First-principles data

Crystal, Space group, System, Theory, Remark, Result
Al on Ni's site in amorphous Zr61Ni39, -, mean over sites, RPBE on r²SCAN geometries, the same calculation in r2SCAN missed its lab check; a learned potential made the glass; some hops differ from the host atom's; only 2 sites gave a value; sites were chosen for an easy hop of the host's atom, activation energy of the vacancy hop relative to Ni's own (barrier difference less binding) 0.05 eV
[Mn(OH)₄]²⁻ dianion in the aqueous phase, -, "tetrahedral, sextet", B3LYP-D4/C-PCM with no outer waters, -, bond length from Mn to hydroxide 2.070 Å
wurtzite AlN with In on 16.7% of the cation sites, -, "(0001) film at 0% biaxial strain, one quasi-random Al40In8N48 cell, single domain", DFT (PBEsol), not checked against measurements, elastic constant C11 340 GPa; elastic constant C12 130 GPa; elastic constant C13 104 GPa; elastic constant C33 337 GPa; elastic constant C44 95 GPa
clean Mo(110), -, "reaction Mo-[C3H7Si]* + MoCl5 → Mo-MoCl4* + [C3H7Si]Cl at a full inhibitor layer of trichloro(propyl)silane (bound by Si(nPr)Cl3 → SiC3H7* + 3 Cl*; 2.0 per nm²), surface cell area 1.54 nm²", rev-vdW-DF2//r²SCAN+rVV10, not checked against measurements; its electronic state is in doubt; other bonds change too, reaction energy (from the separated reactants to the adsorbed products) -1.63 eV
o-HfO₂, Pca2₁, "vacancy-H pair (V_Hf–Hᵢ), energetically preferred configuration in each charge state", DD-r²SCAN, not checked against measurements, "lowest principal value of the elastic dipole (positive if it expands the crystal) (charge -3, Fermi level at the valence band top) 5.0 eV; middle principal value of the elastic dipole (positive if it expands the crystal) (charge -3, Fermi level at the valence band top) 12.7 eV; highest principal value of the elastic dipole (positive if it expands the crystal) (charge -3, Fermi level at the valence band top) 14.8 eV"
cubic Y₂O₃, Ia3̄, "Y vacancy, charge +1, spin 1, on the Y site with 6 O at a mean 2.28 Å, about C1 symmetry, nucleus: Y with 6 O at 2.23 to 2.32 Å, 2.28 Å from the atom with the most spin", PBEsol on HSE06 geometries, the state is in doubt, net spin on the atom (in its Voronoi cell) -0.003 electrons
clean Ru(0001), -, "reaction [C4H9S]* + Hf(NMe2)4 → NMe2* + [C4H9S]Hf(NMe2)3 (Hf(NMe2)4 = tetrakis(dimethylamido)hafnium) at a full inhibitor layer of butanethiol (bound by BuSH → C4H9S* + ½ H2; 5.7 per nm²), 1.57 nm² supercell, gas pressure 10 Pa", transition-state theory on rev-vdW-DF2//r²SCAN+rVV10, "not checked against measurements; a surface atom is drawn up, over an unknown barrier; an inhibitor lifts off the surface, over an unknown barrier; from a constrained structure, not a true saddle; the final products' energy is unknown; with estimated vibrations", "log10 of the net rate per site in s⁻¹, ignoring competing reactions (150 °C) -66.6; log10 of the net rate per site in s⁻¹, ignoring competing reactions (250 °C) -55.1; log10 of the net rate per site in s⁻¹, ignoring competing reactions (350 °C) -47.3"
zinc-blende GaSb, F-43m, "Sn on Ga's site, charge +1", DFT (PBEsol), -, distance from Sn to Sb (the 4 nearest Sb) 2.81 Å
the gas-phase dissociative electron attachment e⁻ + InCl2(NC4H8) → InCl2 + NC4H8⁻, -, ligand: pyrrolidino, B2GP-PLYP-D3(BJ)//ωB97X-D3(BJ), not checked against measurements, thermochemical threshold energy at 0 K 1.84 eV
the aqueous cleavage of the Ga-N bond of [Ga(OH)3-NH2]⁻ (a cluster model of GaN in an alkali) by HF, -, "3 further explicit waters, etchant at 1 mol/L, a path on which the metal first binds the new group", r²SCAN-D4/SMD//B3LYP-D4, this method missed its lab check; includes the metal's uptake of water; the metal may hold too few waters, "Gibbs energy of the reactant complex relative to the separated reactants (25 °C) -67.8 kJ/mol; Gibbs energy of the first transition state relative to the separated reactants (Ga-F forms, 25 °C) -58.9 kJ/mol; Gibbs energy of the intermediate relative to the separated reactants (with the bond whole and a new group other than water on the metal, 25 °C) -86.9 kJ/mol; Gibbs energy of the second transition state relative to the separated reactants (Ga-N breaks, 25 °C) -64.7 kJ/mol; Gibbs energy of the product complex relative to the separated reactants (25 °C) -70.6 kJ/mol"
breaking of the Si–O bond by aqueous HF in a Si(NH₂)₂(OH)-OSiH₃ cluster representing silicon oxynitride, -, "associative attack at 1 molar etchant, with 3 more water molecules included explicitly", ωB97M-V/SMD//B3LYP-D4, "this method missed its lab check; probably overstates the barrier, as another protonated group would leave first", "Gibbs energy barrier at 25 °C (largest rise from the reactants or any minimum reached first) 74.5 kJ/mol; log10 of the Eyring rate per bond in s⁻¹ (25 °C, 1 mol/L of etchant) -0.3"
non-crystalline In-Zn oxide of metal composition In:Zn = 1:2, -, "O atom (bonded to 4 Zn; 3.04 Å from the defect) at interstitial H (charge -1; as a hydroxyl; nearest metals Zn at 2.3 Å, Zn at 2.4 Å, Zn at 2.5 Å, In at 2.8 Å and Zn at 3.0 Å)", r2SCAN meta-GGA, "such values missed their lab check; a learned potential made the glass; metals trap two of the electrons, and in HSE06 such forms are almost never as stable as charge +1", quadrupole coupling C_Q of ¹⁷O 2.39 MHz; field-gradient asymmetry η 0.38
gas-phase reaction GaBr3(C2H4) → GaBr3 + C2H4, -, -, a collision-limit estimate on CCSD(T)//PBE0-D3(BJ), not checked against measurements; a ligand is only loosely held, log10 of an upper bound on the high-pressure rate constant in s⁻¹ (200 °C) 12.9
a-SiO₂ (4.1 OH/nm²), -, "bis(tert-butylimido)bis(dimethylamido)molybdenum adsorbed on a full inhibitor layer of bis(dimethylamino)dimethylsilane (bound by SiMe2(NMe2)2 + H* → SiC4H12N* + C2H7N; 2.1 per nm²), surface cell area 1.45 nm²", ωB97M-V//r²SCAN+rVV10, not checked against measurements; one patch of a glass that a learned potential made; the slab has a lower form, molecular adsorption energy (negative if bound) -0.90 eV
monoclinic ZrO₂, P2₁/c, "substitutional Mg on the Zr site, energetically preferred configuration in each charge state", HSE06 hybrid DFT, not checked against measurements, "lowest principal value of the elastic dipole (positive if it expands the crystal) (charge -2, Fermi level at the valence band top) -3.4 eV; middle principal value of the elastic dipole (positive if it expands the crystal) (charge -2, Fermi level at the valence band top) -1.9 eV; highest principal value of the elastic dipole (positive if it expands the crystal) (charge -2, Fermi level at the valence band top) 6.3 eV"
magnesium oxide (MgO), -, "B-B pair (B_Mg–B_Mg), charge 0, C2 symmetry, local vibrational mode: the 4th highest of 6, shared by the defect's B and B", r2SCAN meta-GGA, "its lab check passed, but had no case like this; the structure may be metastable in r2SCAN", isotope shift of the harmonic wavenumber (¹⁰B in place of ¹¹B at both of the defect's B) 23.8 cm-1
substitutional defect Br_Se in an unsupported 1T-PtSe₂ sheet one monolayer thick, -, -, rev-vdW-DF2, such values missed their lab check, transition level above valence band (+1/0) 0.66 eV; transition level below conduction band (+1/0) 0.65 eV; transition level relative to the vacuum level (+1/0) -5.21 eV; transition level above valence band (0/-1) 1.52 eV; transition level below conduction band (0/-1) -0.21 eV; transition level relative to the vacuum level (0/-1) -4.34 eV
SiH₃OC(CH₃)(CHC(CH₃)(O))* on Ni(111), -, -, detailed balance with unit sticking on r²SCAN+rVV10//rev-vdW-DF2, "the same calculation in rev-vdW-DF2 missed its lab check on binding energies; a lower, chelated state may have been missed; some starts fell apart, so it may be short-lived", log10 of the desorption rate constant in s⁻¹ (200 °C) 7.4; log10 of the desorption rate constant in s⁻¹ (300 °C) 9.0; log10 of the desorption rate constant in s⁻¹ (400 °C) 10.2
SnO2 (P42/mnm) with Ta on 3.12% of the Sn sites (8.6×10²⁰ cm⁻³), -, "periodic array of neutral dopants, at the undoped r2SCAN lattice, no spin-orbit coupling", TASK on r²SCAN geometries, the same calculation in HSE06 missed its lab check, rise of the absorption edge (undoped host with as many electrons in rigid bands) 1.202 eV; optical effective mass (undoped host with as many electrons in rigid bands) 0.388 m_e; unscreened plasma energy (undoped host with as many electrons in rigid bands) 1.75 eV
gas-phase dissociative ionization e⁻ + SiMe(OH)2 → SiMe(OH) + OH⁺ + 2 e⁻, -, -, ωB97M-V//ωB97X-D3(BJ), not checked against measurements, thermochemical threshold energy at 0 K 16.74 eV
Cl adatom on the Si-terminated (111) surface of NiSi₂, -, -, r²SCAN+rVV10//rev-vdW-DF2, the same calculation in rev-vdW-DF2 missed its lab check, adsorption energy (negative if bound) -3.67 eV; formation energy (against HCl(g) and H2(g)) -1.40 eV
a-In–Ga–Zn–O with cation ratio In:Ga:Zn = 3:1:1, -, "In atom (with a share of the trapped electrons; neighbours O at 2.15, 2.16, 2.20, 2.22 and 2.35 Å; nearest metal Ga at 2.96 Å; 1.93 Å from the defect) at an O vacancy (charge 0; the missing O was bonded to 2 In and 1 Ga; nearest metals Ga at 1.6 Å, In at 1.9 Å, In at 2.6 Å, In at 3.5 Å and In at 3.7 Å)", LAK ΔSCF on r²SCAN geometries, not checked against measurements; a learned potential made the glass; it may ionize in a larger cell, core-level In 3d binding-energy shift (relative to its element's mean in the defect-free film) -0.68 eV
"interstitial H near a-SiO₂ on a-InGaZnO₄, model 2", -, "within amorphous InGaZnO₄, 3.5 Å off interface 2, attached to 1 O in charge state q = +1, to 1 Ga and 1 In in charge state q = -1", HISS, one site in one model; one charge is only metastable; the glass itself may hold the carrier; not converged with the cell's size; its depth differs with its charge; the same calculation in HSE06 missed its lab check, transition level above valence band of amorphous InGaZnO4 (+1/-1) 4.29 eV
intermetallic LaPtAl, Pnma, "structure optimized with r2SCAN, axes chosen so that c > a > b", HSE06 + Boltzmann transport with a constant mean free path, not checked against measurements, "transverse orbital magnetoresistance Δρ/ρ (averaged over three axes, with field times mean free path at 100 T nm) 3.6 %; transverse orbital magnetoresistance Δρ/ρ (averaged over three axes, with field times mean free path at 1000 T nm) 87 %; longitudinal orbital magnetoresistance Δρ/ρ (averaged over three axes, with field times mean free path at 100 T nm) 1.8 %; longitudinal orbital magnetoresistance Δρ/ρ (averaged over three axes, with field times mean free path at 1000 T nm) 32 %"
perovskite-phase SrTiO₃ with Ge occupying 1 of the Ti sites in 4 formula units, -, "space group P4/m, zero stress, pseudocubic axes with a ≤ b ≤ c", PBEsol on r²SCAN+rVV10 geometries, not checked against measurements, mean Born effective charge of Ti along a 6.88 e; mean Born effective charge of Ti along b 6.88 e; mean Born effective charge of Ti along c 6.84 e; mean Born effective charge of O along a -3.02 e; mean Born effective charge of O along b -3.02 e; mean Born effective charge of O along c -3.01 e
Mo_4 cluster on the clean Ta-terminated θ-TaN(0001) surface, -, "putative global minimum, unreacted with the surface", RPBE, the same calculation in r2SCAN+rVV10 missed its lab check, binding energy per atom against isolated adatoms (positive if bound) 0.40 eV; energy to detach one atom as an isolated adatom 0.68 eV; energy per atom relative to the bulk metal 0.49 eV; binding energy per atom against free atoms (positive if bound) 5.16 eV; energy to split into adsorbed clusters of 2 and 2 atoms 0.19 eV
"layered hexagonal AlN doped with 8.33 cat% Sc, held flat", -, "on a wurtzite-phase (0001) template at +2% epitaxial strain, single quasirandom Al₄₄Sc₄N₄₈ supercell", DFT (PBEsol), not checked against measurements, lattice constant a 3.213 Å; lattice constant c 4.320 Å
bcc Mo(110) / 7 atomic planes of Ta-terminated WC-type TaN(0001) / bcc Mo(110) junction, -, "listed bottom to top, 15:14:15 surface-cell match, strain ≤ 0.9%, close-packed rows parallel", PBEsol + Landauer transport, the same calculation in r2SCAN missed its lab check on sharp joins of pure metals; an idealized interface, specific resistance 34.4 fΩ m²; mean electron reflection probability 97.6 %; Landauer conductance per area 0.02837 ×10¹⁵ S/m²
interstitial H in amorphous In-Zn oxide (In:Zn = 1:1), -, 162-atom sample no. 4, r²SCAN + transition-state theory, "a learned potential made the glass; the activation energy is too high, to judge by measurements; corrected for the glass's own relaxation", "log10 of the defect's diffusivity in cm²/s (charge +1, at 100 °C) -21.4; log10 of the defect's diffusivity in cm²/s (charge +1, at 200 °C) -17.3; log10 of the defect's diffusivity in cm²/s (charge +1, at 300 °C) -14.6; log10 of the defect's diffusivity in cm²/s (charge +1, at 400 °C) -12.7"
interstitial fluorine in amorphous indium gallium zinc oxide (In:Ga:Zn = 2:1:3), -, "q = -1, fluoride, d(F–Zn) = 2.13 Å, d(F–In) = 2.36 Å, 2.45 Å", r2SCAN meta-GGA, a learned potential made the glass, "highest harmonic wavenumber of the defect's atoms, with the host held 282 cm-1; Bader charge of that F -0.82 e"
nickel silicide (NiSi), Pnma, "MnP prototype, b < a < c setting, [011] tensile loading, other stresses relaxed to zero", r2SCAN meta-GGA, "not checked against measurements; the structure may change to another form before the highest stress; the functionals may not fail in the same way; not well converged with the k-mesh, so an early peak may not be real; the crystal gives way abruptly", engineering tensile strain at the peak stress 19.4 %
amorphous In-Ga-Zn oxide (In:Ga:Zn = 1:1:4), -, "In atom (neighbours O at 2.03, 2.03, 2.08 and 2.12 Å; nearest metal Zn at 3.13 Å; 2.14 Å from the defect) at an O vacancy (charge +1; the missing O was bonded to 1 In and 3 Zn; nearest metals Zn at 1.7 Å, Zn at 1.9 Å, In at 2.1 Å, Zn at 2.5 Å and Ga at 3.6 Å)", r2SCAN meta-GGA, a learned potential made the glass; it may ionize in a larger cell; this form is never the stable one in HSE06, net s spin on the atom (in its PAW sphere) 0.013 electrons; net p spin on the atom (in its PAW sphere) 0.013 electrons; net d spin on the atom (in its PAW sphere) 0.009 electrons